DFT results

Formula, Symmetry, Theory, Remark, Result
Ge9 Si1, No. 119, HSE06 hybrid DFT, -, enthalpy of formation 0.0 eV atom⁻¹
Ga1 Ge1 La1 Rh2, No. 107, DFT (PBEsol), -, bulk modulus B 126 GPa
BeCd3SeTe3, Cm, DFT (PBEsol), doubtful, static dielectric constant 11
Al2 C2 Hf3 Ti1, No. 156, r2SCAN meta-GGA, -, bulk resistivity at room temperature 15 micro-ohm cm